Computed values

PBE run on ordered HfSn0.5Si0.5O4 [No. 2] finished: mean electron mass = 0.54 electron masses
PBE0@PBE run on ordered InSe0.5S0.5 [No. 160], 2D sheet, 3L finished: calculated band gap = 2.15 eV